According to r2SCAN, an In atom (bonded to 5 O; 2.84 Å from the defect) at an O vacancy holding two H (charge +2; as one H on metal and a hydroxyl; the missing O was bonded to 3 In and 1 Ga; nearest metals Ga at 1.9 Å, In at 2.3 Å, In at 2.4 Å, In at 2.6 Å and In at 3.5 Å) in InGaZnO4 (amorphous, low density, 5.53 g/cm³) (remark: not checked against measurements; a learned potential made the glass; includes a lasting rearrangement of the glass; without the cell's charged background, about 0.2 eV higher per unit of positive charge; with the core hole its sign may differ) has an In 1s binding energy shift without final-state effects, relative to the In average in the defect-free film of 0.22 eV and an initial-state ΔBE(In 1s) vs. the same atom without the defect of 0.24 eV.